Heusler YCu2In in Fm-3m
functional: r2SCAN+SOC
density of states within about 0.2 eV of the Fermi level: 0.319 states/eV per atom

WMoSe4 in Cm, at 4 GPa
functional: GFN1-xTB (tight binding)
remark: without LO-TO splitting
highest zone-center phonon frequency: 314 cm⁻¹

Zn<sub>2</sub>HgAsI<sub>3</sub> in #6
functional: PET-OMAD-S (machine-learned potential)
volume: 33 Å³ per atom

TaNbAg in #129
functional: GGA-PBEsol
lowest optical phonon at the zone centre (negative if imaginary): 73.76 cm⁻¹
resistivity from phonons at 300 K (in the basal plane): 19.84 μΩ cm
resistivity from phonons at 300 K (along c): 20.02 μΩ cm
electron-phonon coupling constant λ: 0.442
electrons' mean free path at 300 K: 6.671 nm